First-principles data

crystal	space group	system	theory	remark	result
c-Si	-	vanadium interstitial defect next to substitutional Au, energetically preferred configuration in each charge state	r2SCAN	the spin is unsure	relaxation volume (charge +1, Fermi level at the valence band top) 9.5 Å³; relaxation volume (charge +1, Fermi level at the conduction band bottom) 6.7 Å³; slope of the formation energy with tensile biaxial strain in the (001) plane (charge +1, Fermi level at the valence band top, minimum over orientations) -121 meV/%; slope of the formation energy with tensile biaxial strain in the (001) plane (charge +1, Fermi level at the valence band top, maximum over orientations) 22 meV/%; slope of the formation energy with tensile strain under uniaxial stress along [110] (charge +1, Fermi level at the valence band top, minimum over orientations) -57 meV/%; slope of the formation energy with tensile strain under uniaxial stress along [110] (charge +1, Fermi level at the valence band top, maximum over orientations) 11 meV/%
3C-GaP	-	v_P-Mg_Ga, energetically preferred configuration in each charge state	DD-r²SCAN	not checked against measurements	relaxation volume (charge -2, Fermi level at the valence band top) -14.3 Å³; relaxation volume (charge -2, Fermi level at the conduction band bottom) -8.6 Å³; slope of the formation energy with tensile biaxial strain in the (001) plane (charge -2, Fermi level at the valence band top, minimum over orientations) 19 meV/%; slope of the formation energy with tensile biaxial strain in the (001) plane (charge -2, Fermi level at the valence band top, maximum over orientations) 241 meV/%; slope of the formation energy with tensile strain under uniaxial stress along [110] (charge -2, Fermi level at the valence band top, minimum over orientations) -26 meV/%; slope of the formation energy with tensile strain under uniaxial stress along [110] (charge -2, Fermi level at the valence band top, maximum over orientations) 146 meV/%
Ge-I	-	Au_Ge, energetically preferred configuration in each charge state	HSE06	the spin is unsure	relaxation volume (charge 0) 4.8 Å³; slope of the formation energy with tensile biaxial strain in the (001) plane (charge 0) -28 meV/%; slope of the formation energy with tensile strain under uniaxial stress along [110] (charge 0) -14 meV/%
beta-Si3N4	-	Mg_Si-C_N, energetically preferred configuration in each charge state	r2SCAN	not checked against measurements	relaxation volume (charge 0) 9.6 Å³
rutile SnO2	P42/mnm	Pd on Sn's site, in its lowest form at each charge	DD-r²SCAN	not checked against measurements	relaxation volume (charge 0) -4.5 Å³; slope of the formation energy with tensile biaxial strain in the (001) plane (charge 0) 80 meV/%; slope of the formation energy with tensile strain under uniaxial stress along [100] (charge 0) 16 meV/%
rhombohedral LaAlO3	R-3c	N on O's site next to a vacancy of La, in its lowest form at each charge	r2SCAN	rough, as the host's stress is far from linear; not checked against measurements	relaxation volume (charge +1, Fermi level at the valence band top) 2.8 Å³; relaxation volume (charge +1, Fermi level at the conduction band bottom) 1.9 Å³
monoclinic HfO2	P2_1/c, #14	v_O-Sr_Hf, energetically preferred configuration in each charge state	HSE06	not checked against measurements	relaxation volume (charge -2, Fermi level at the valence band top) 10.2 Å³; relaxation volume (charge -2, Fermi level at the conduction band bottom) 10.1 Å³; slope of the formation energy with tensile biaxial strain in the (001) plane (charge -2, Fermi level at the valence band top) -265 meV/%; slope of the formation energy with tensile strain under uniaxial stress along [100] (charge -2, Fermi level at the valence band top) -125 meV/%
monoclinic ZrO2	-	Nb_Zr-N_O, energetically preferred configuration in each charge state	HSE06	not checked against measurements	relaxation volume (charge -1, Fermi level at the valence band top) -0.2 Å³; relaxation volume (charge -1, Fermi level at the conduction band bottom) 0.4 Å³
cubic Y2O3	Ia-3	interstitial Ru, in the lowest form on its migration path	PBEsol	not checked against measurements	relaxation volume (charge +1, Fermi level at the valence band top) 7.7 Å³; relaxation volume (charge +1, Fermi level at the conduction band bottom) 11.7 Å³
α-Al2O3	-	La_Al-Ge_Al, energetically preferred configuration in each charge state	HSE06	not checked against measurements	relaxation volume (charge +2, Fermi level at the valence band top) 20.3 Å³; relaxation volume (charge +2, Fermi level at the conduction band bottom) 36.7 Å³
wurtzite GaN	P63mc	As on N's site next to Zn on Ga's site, in its lowest form at each charge	DD-r²SCAN	not checked against measurements	relaxation volume (charge -1, Fermi level at the valence band top) 18.0 Å³; relaxation volume (charge -1, Fermi level at the conduction band bottom) 12.0 Å³; slope of the formation energy with tensile biaxial strain in the (001) plane (charge -1, Fermi level at the valence band top) -315 meV/%; slope of the formation energy with tensile strain under uniaxial stress along [100] (charge -1, Fermi level at the valence band top, minimum over orientations) -110 meV/%; slope of the formation energy with tensile strain under uniaxial stress along [100] (charge -1, Fermi level at the valence band top, maximum over orientations) -104 meV/%
BN	F-43m, #216	O_N-Mg_B, energetically preferred configuration in each charge state	r2SCAN	not checked against measurements	relaxation volume (charge 0) 9.6 Å³; slope of the formation energy with tensile biaxial strain in the (001) plane (charge 0) -367 meV/%; slope of the formation energy with tensile strain under uniaxial stress along [110] (charge 0, minimum over orientations) -190 meV/%; slope of the formation energy with tensile strain under uniaxial stress along [110] (charge 0, maximum over orientations) -180 meV/%
4H-SiC	P63mc	B on C's site next to Sc on Si's site, in its lowest form at each charge	r2SCAN	the pair may not be bound; not checked against measurements	relaxation volume (charge -2, Fermi level at the valence band top) 14.6 Å³; relaxation volume (charge -2, Fermi level at the conduction band bottom) 13.9 Å³; slope of the formation energy with tensile biaxial strain in the (001) plane (charge -2, Fermi level at the valence band top) -418 meV/%; slope of the formation energy with tensile strain under uniaxial stress along [100] (charge -2, Fermi level at the valence band top) -167 meV/%
low quartz (SiO2)	-	Mg_Si-Hf_Si, energetically preferred configuration in each charge state	DD-r²SCAN	the pair may not be bound; not checked against measurements	relaxation volume (charge -2, Fermi level at the valence band top) 36.0 Å³; relaxation volume (charge -2, Fermi level at the conduction band bottom) -5.3 Å³; slope of the formation energy with tensile biaxial strain in the (001) plane (charge -2, Fermi level at the valence band top) -195 meV/%; slope of the formation energy with tensile strain under uniaxial stress along [100] (charge -2, Fermi level at the valence band top, minimum over orientations) -128 meV/%; slope of the formation energy with tensile strain under uniaxial stress along [100] (charge -2, Fermi level at the valence band top, maximum over orientations) -39 meV/%
NiAl	Pm-3m, #221	I_i, other low-lying configuration, I substitutes for an Al that moves to an Ni site, 8 Ni and 7 Al neighbours, Ni atoms off ideal positions, 0.19 Å from the nearest ideal Al site	r2SCAN	rough, from a coarse k-mesh	relaxation volume 38.2 Å³
zinc-blende GaAs	F-43m	Cu on Ga's site next to Ga on As's site, in its lowest form at each charge	r2SCAN	-	relaxation volume (charge -2, Fermi level at the valence band top) -0.7 Å³; relaxation volume (charge -2, Fermi level at the conduction band bottom) -36.2 Å³; slope of the formation energy with tensile biaxial strain in the (001) plane (charge -2, Fermi level at the valence band top) 4 meV/%; slope of the formation energy with tensile strain under uniaxial stress along [110] (charge -2, Fermi level at the valence band top, minimum over orientations) -43 meV/%; slope of the formation energy with tensile strain under uniaxial stress along [110] (charge -2, Fermi level at the valence band top, maximum over orientations) 47 meV/%